DFT results

Calculations on Mg4CdFe3P16O48 (space group P-1) with r2SCAN+U yield a computed band gap of 3.65 eV.